germanium dioxide in #15 by DFT-PBEsol -> formation energy -1.59 eV per atom [experiment: GeO2 (phase not stated): formation enthalpy -580 kJ/mol (298 K)]
Hf2O6Sn in #164 by DFT-PBE (remark: doubtful: it includes the strain energy of another functional's geometry) -> formation energy -2.74 eV per atom
AuIn4Ni6Pd in #25 by PW91 (remark: doubtful: it includes the strain energy of another functional's geometry) -> formation energy 0.00 eV per atom
Al4CoNi2Ru in #47 by PET-OMat-S (machine-learned potential) -> formation energy -0.66 eV per atom
Ge2NiPd in #26 by DFT-PBE (remark: doubtful: it includes the strain energy of another functional's geometry) -> formation energy -0.34 eV per atom
Ge9Pb in #160 by SCAN -> formation energy 0.08 eV per atom
F10MgV2Zn in #5 by DFT-r2SCAN -> formation energy -3.23 eV per atom
GeSiZr2 in #47 by DFT-PBE -> formation energy -0.58 eV per atom
Ag2GePbS4 in #12 by DFT-r2SCAN (remark: doubtful: it includes the strain energy of another functional's geometry) -> formation energy -0.23 eV per atom [experiment: Ag2GePbS4 (phase not stated): formation enthalpy -0.3933 eV/atom (298 K, saturated solid solution based on the compound, extrapolated from 240-290 C, EMF)]
Hf3ZrN4 in C2/m by DFT (LDA) -> formation energy -2.42 eV per atom
FeLi2P2Te6 in #149 by DFT-PBE (remark: doubtful: it includes the strain energy of another functional's geometry) -> formation energy -0.20 eV per atom
SSe2Sn4Te in #12 by DFT-PBE (remark: doubtful: it includes the strain energy of another functional's geometry) -> formation energy -0.36 eV per atom
OsBC in P-6m2 by PET-OMat-S (machine-learned potential) -> formation energy 0.84 eV per atom
HgBiO2 in P63/mmc by DFT-PBE -> formation energy -0.61 eV per atom
ZnGeSi2P4 in I-4 by AM05 (remark: doubtful: it includes the strain energy of another functional's geometry) -> formation energy -0.06 eV per atom
Co3Fe2Ni3 in #47 by DFT-PBEsol -> formation energy -0.04 eV per atom
InBP2 in P-4m2 by DFT-r2SCAN -> formation energy -0.02 eV per atom
CoPd2PtSi4 in #6 by DFT-PBEsol -> formation energy -0.67 eV per atom
Hf5CAs4 in R-3m by SCAN (remark: doubtful: it includes the strain energy of another functional's geometry) -> formation energy -0.95 eV per atom
S2Se8Sn4Ti in #156 by DFT-r2SCAN (remark: doubtful: it includes the strain energy of another functional's geometry) -> formation energy -0.60 eV per atom
Ba2O6PtV in #225 by PBE+U -> formation energy -2.34 eV per atom
Hf2O6SnSr in #123 by DFT-PBEsol (remark: doubtful) -> formation energy -2.90 eV per atom
Mo3S6Se2W in #25 by PBE+D3(BJ) -> formation energy -0.92 eV per atom
InB7N8 in P-6m2 by DFT (LDA) (remark: doubtful: it includes the strain energy of another functional's geometry) -> formation energy -0.27 eV per atom
La2O11Sr2V4 in #1 by PBE+U -> formation energy -3.01 eV per atom
Ba2O6SnTi in #123 by DFT-r2SCAN (remark: doubtful: it includes the strain energy of another functional's geometry) -> formation energy -2.95 eV per atom
ScSr2TaO6 in Pmm2 by DFT (LDA) (remark: doubtful: it includes the strain energy of another functional's geometry) -> formation energy -3.51 eV per atom
Pb2S6ScTa in #225 by DFT-PBE (remark: doubtful: it includes the strain energy of another functional's geometry) -> formation energy -0.85 eV per atom
KBi2 in Fd-3m by DFT-PBEsol -> formation energy -0.30 eV per atom
Cl6CrKLi in #216 by SevenNet-l3i5 (machine-learned potential) -> formation energy -1.31 eV per atom
YScGa2N4 in R-3m by DFT (LDA) -> formation energy -1.23 eV per atom
SnPN3 in Amm2 by MACE-MPA-0 (machine-learned potential) -> formation energy -0.08 eV per atom